First-principles data

## the aqueous cleavage of the Ti-O bond of Ti(OH)3-OSi(OH)3 (a cluster model of a silicate of Ti) by HF with H3O⁺, 3 further explicit waters, etchant at 1 mol/L, its parts already together, a path on which the metal first binds the new group
ωB97M-V/SMD//B3LYP-D4 results
remark: this method missed its lab check; the change with temperature is unreliable; the metal has fewer neighbors than in many solids, so may react far more easily than its film; the metal may hold too few waters; ωB97M-V's barriers on metals are below measured ones; forms with a further bridge, which can be much lower, were left out
largest free energy barrier at 80 °C measured from the reactants or any preceding minimum: 38.5 kJ mol⁻¹
common logarithm of the transition-state theory (TST) rate per bond per second with 1 molar pre-associated etchant at 80 °C: 7.2

## near-interfacial Na_i defect in an a-Al2O3/a-InGaZn4O7 stack, 1.4 Å into the amorphous Al2O3 from interface 1, bonded to 6 O at charge +1
HISS results
remark: one site in one model; shallow levels aren't counted
equilibrium charge state over the entire bandgap of amorphous InGaZn4O7: 1 e

## the reaction H2O* → OH* + H* on Ir(211) precovered with 9.1 O per nm², 1.09 nm² cell
RPBE//rev-vdW-DF2 results
remark: not checked against measurements; the layer rearranges into a lower form than its reference; the layer rearranges into a higher form than its reference, and a lower one may exist; the layer has a lower arrangement that the search missed; the search may have missed a lower arrangement of the layer
ΔE_rxn (species adsorbed separately): 0.77 eV

## AlAs (aluminum arsenide), antisite Al on the As sublattice (AlAs), total magnetic moment 2 μB for q = +2 and 3 μB for q = +1
DD-r2SCAN results
remark: one charge is never the lowest (negative U); from an extrapolated curve; such values missed their lab check
reorganisation energy λ for q = +2, starting at the q = +1 equilibrium geometry: 0.34 eV
S (q = +2, from the q = +1 geometry): 23

## protolytic ligand substitution of IrCl(CO)3(g) with HN(CH3)2(g) that produces Ir(N(CH3)2)(CO)3(g) and releases HCl(g)
collision-limit rate theory on PBE0-D3(BJ)//ωB97X-D3(BJ) results
remark: the same calculation in ωB97M-V missed its lab check on rates; no saddle was found, and the real rate may be far lower
log10 of an upper limit on the rate constant (cm³ molecule⁻¹ s⁻¹) at 100 °C in the high-pressure limit: -23.4
log10 of an upper limit on the rate constant (cm³ molecule⁻¹ s⁻¹) at 200 °C in the high-pressure limit: -20.8
log10 of an upper limit on the rate constant (cm³ molecule⁻¹ s⁻¹) at 300 °C in the high-pressure limit: -19.0
log10 of an upper limit on the rate constant (cm³ molecule⁻¹ s⁻¹) at 400 °C in the high-pressure limit: -17.7

## cubic yttrium oxide, vacancy–Si complex (VO–SiY), charge 0, spin 1/2, on the Y site with 6 O at a mean 2.28 Å, about C1 symmetry, nucleus: Y with 5 O at 2.14 to 2.36 Å, 3.83 Å from the atom with the most spin
HSE06 results
remark: this charge is never the stable one
integrated spin magnetization in the atom's Voronoi volume: 0.045 electrons
s contribution to the site's PAW-sphere spin magnetisation: 0.002 electrons
integrated p spin density inside the atomic PAW sphere: 0.009 electrons
N_d↑ − N_d↓ in the atom's PAW sphere: 0.010 electrons
f-orbital spin population in the atom's PAW sphere: 0.001 electrons

## (CH3)3CNH2 adsorbed on the (111) face of rhodium after preadsorption of 1.9 C5H4CH3 groups per nm², slab area 1.57 × 10⁻¹⁴ cm² per cell
rev-vdW-DF2 results
sum of net atomic Bader charges over the adsorbate: 0.12 e
adsorption-induced work function change: -0.36 eV
harmonic ν_max of the adsorbate: 3313 cm^-1

## intermediate along the protonolysis pathway SiBr(NH2)3(g) + NH3(g) → Si(NH2)4(g) + HBr(g), spin multiplicity 1, reacting bonds limited to the existing H-N and the new Si-N
PBE0-D3(BJ)//ωB97X-D3(BJ) results
remark: not checked against measurements
enthalpy minus the summed enthalpies of the isolated reactants, all at 298 K: -21.0 kJ mol⁻¹

## polar orthorhombic ZrO2 (space group 29) with cation-site Be at 3.12% and compensating O vacancies on 1.56% of the O sublattice, Zr31BeO63 SQS (one configuration), (001) film strained biaxially by 0%, collective polarization reversal with role reversal of polar and spacer layers
PBEsol results
remark: not checked against measurements
energy barrier for polarization reversal: 24.6 meV per formula unit
energy offset of the reversed-polarization state from the starting state, without dopant migration: -4.8 meV per formula unit
P_s = ΔP/2 along the c axis: 46.4 μC/cm²

## α-cristobalite SiO2(101) slab with single (Q3) silanols at a coverage of 4.9 nm⁻², surface O atom (bonded to Si, and to Mg of the adsorbate; 0.3 Å below the adsorbate-free surface's top heavy atom) beside the adsorbed product of the step O-Mg(C5H5)* + O3 → O-Mg(C5H5O3)* (earlier: MgCp2 binds at O-H and loses Cp as CpH), adsorbed at a surface density of 0.61 × 10¹⁴ per cm²
HSE06 ΔSCF on r2SCAN+rVV10 geometries results
remark: its lab check passed, but had no case like this; the product may have lower forms
O 1s BE (vs. E_vac of the adsorbate-free surface, one-point calibration to experiment): 535.68 eV
ΔE_B(O 1s) relative to the substrate line: -2.27 eV

## atomic Ir adsorbed on Al/Ir-terminated IrAl(110) precovered with 5.9 Al(CH3) per nm², slab area 1.02 × 10⁻¹⁴ cm² per cell
rev-vdW-DF2 results
sum of net atomic Bader charges over the adsorbate: -2.69 e
adsorption-induced work function change: 0.49 eV
harmonic ν_max of the adsorbate: 141 cm^-1

## the reaction SiH2Cl2* → SiHCl2* + H* on Si-terminated MnP-type RhSi(011) (axes b < a < c) precovered with 8.8 Cl per nm², 1.58 nm² cell
rev-vdW-DF2 results
remark: this method missed its lab check on clean surfaces' barriers; the layer rearranges into a higher form than its reference, and a lower one may exist; an adsorbed state may be short-lived
reverse barrier referenced to the products adsorbed separately: 1.21 eV

## a shorted capacitor of wurtzite Zn0.67Mg0.33O (0001) between Si-ended NiSi2(111) electrodes, 8 cation planes thick, ordered alloy with zigzag chains of the rarer cation, fluorite-type NiSi2 strained to fit the film, abrupt single-domain model, at the interface that the polarization points toward
r2SCAN+rVV10 results
remark: not checked against measurements; the film reconstructed here
number of contacts from film Mg to electrode Ni, normalized by interface area: 1.2 per nm²
d_min(Mg_film–Ni_electrode): 2.94 Å
mean contact distance between the film's magnesium and the electrode's nickel atoms: 2.94 Å

## hydroxylated α-Al2O3(0001), with 15.3 bridging OH per nm², band of the O-H stretch of OH bonded to two Al (3 modes per cell) at the reacting site after the step O-H* + HfI4 → O-HfI3* + HI, 1.4 nm² cell
PBEsol results
remark: not checked against measurements; the product may have lower forms; rough, from few k-points
infrared intensity per cell, sum of the two in-plane polarizations: 170 km/mol

## unsupported (001) nanosheet comprising 6 cationic layers of antipolar Pbca-ZrO2, planes indexed in a 10.1 Å × 5.3 Å × 5.1 Å cell, no surface passivation, 2 substitutional La (Zr site, 2nd cation layer) and 1 vacant O site per 53 Å² cell
LDA on r2SCAN+rVV10 geometries results
remark: not checked against measurements
La solution energy with hexagonal La2O3 as reactant and monoclinic ZrO2 as product: -0.407 eV per La
change in vacuum-level discontinuity on dopant incorporation (surface near the dopants minus remote surface): 1.19 eV

## the aqueous cleavage of the Si-N bond of Si(NHSiH3)2F-NHSiH3 (a cluster model of silicon nitride) by water (helped by H2SO4), 3 further explicit waters, etchant at 1 mol/L, its parts already together, associative path
ωB97M-V/SMD//B3LYP-D4 results
remark: this method missed its lab check; no saddle was found, so a constrained structure stands in for it
electronic energy of the Si–O bond-forming first transition state with respect to the separated reactants: -31.0 kJ mol⁻¹

## OH on a clean Si(111) slab with a (2×2) adatom–rest-atom structure, coverage 0.65 × 10¹⁴ cm⁻², molecular state
HSE06-D3//r2SCAN+rVV10 results
remark: the same calculation in r2SCAN+rVV10 missed its lab check; the gap nearly closes, so it's sensitive to the cell and method
E_ads (negative for stable adsorption): -4.42 eV

## the intermediate in the aqueous oxidation of the Si-Si bond of Si(SiH3)(OH)2-SiH3 (a cluster model of silicon) by H2O2, 1 further explicit water, etchant at 1 mol/L, multistep oxidation; at this point: adduct
ωB97M-V/SMD//B3LYP-D4 results
Wiberg bond index of the Si–Si bond to the leaving group: 0.81
net atomic charge of the silicon centre from intrinsic atomic orbitals: 1.13 e
q_IAO(leaving Si): 0.26 e

## metathesis reaction WH(CH3)5 + AlH3 → WH2(CH3)4 + AlH2(CH3) in the gas phase
ωB97X-D3(BJ) results
activation entropy ΔS‡ at 298 K and 1 bar for the singlet pathway from isolated reactants: -183.1 J/(mol K)
zero-point energy correction to the activation enthalpy from separated reactants (singlet pathway): 21.4 kJ mol⁻¹

## polar orthorhombic (Pca21) Hf0.75Zr0.25O2 with Si on 3.12% of the cation sites, stress-free, one quasi-random Hf23Zr8SiO64 cell, uniform polarization reversal with the polar and spacer layers swapping roles
LDA results
remark: the same calculation in r2SCAN+rVV10 missed its lab check; another path to the same state is lower; real films switch at far lower fields
E_c,int from the path's maximum slope, forward direction: 18.1 MV/cm
intrinsic coercive field from the maximum slope of the switching path, backward: 18.2 MV/cm

## non-crystalline silicon oxycarbide containing 9 atom % C but no H (simulation cell Si42C10O64), reaction Si-O + H2S → Si-SH + H-O of one molecule with one Si-O bond, one bond selected for low TS and product energies, r = 1.67 Å, CN(attacked Si) = 4 O, CN(leaving O) = 2 Si, angle at the leaving atom 133°
PBE0-D3(BJ) on r2SCAN+rVV10 geometries results
remark: the same calculation in r2SCAN+rVV10 missed its lab check on reaction energies; the glass is a bond-switching model
energy of reaction from the separated gas molecule and glass, negative when energetically favored: -1.10 eV

## In2O3 (amorphous), In atom (neighbours O at 2.05, 2.06, 2.07 and 2.11 Å; nearest metal In at 3.32 Å; 2.23 Å from the defect) at an O vacancy (charge +2; the missing O was bonded to 3 In; nearest metals In at 2.1 Å, In at 2.2 Å, In at 2.5 Å, In at 3.4 Å and In at 3.8 Å)
HSE06 on r2SCAN geometries results
remark: such values missed their lab check, which had only other elements; a learned potential made the glass
¹¹⁵In NQCC (C_Q): 337 MHz
electric field gradient asymmetry parameter: 0.39

## adatom of hydrogen on the (10-11)-oriented ruthenium surface, 1.5 H atoms per nm², energetically preferred site
RPBE on rescaled rev-vdW-DF2 geometries results
remark: the same calculation in rev-vdW-DF2 missed its lab check on pure metals
hydrogen adsorption energy E_ads referenced to gas-phase 1/2 H2 (negative values are exothermic): -0.48 eV

## Ti(OH)3–OTi(OH)3 + H2O (aqueous Ti–O cleavage, TiO2 cluster model), 4 extra explicit H2O, pure water, hydrolysis reaction
ωB97M-V/SMD//B3LYP-D4 results
remark: this method missed its lab check; the metal has fewer neighbors than in many solids, so may react far more easily than its film; the metal may hold too few waters; ωB97M-V's barriers on metals are below measured ones; forms with a further bridge, which can be much lower, were left out
largest free energy barrier at 25 °C measured from the reactants or any preceding minimum: 40.6 kJ mol⁻¹
log10 k (Eyring, per bond, k in s⁻¹, 25 °C, pure water): 5.7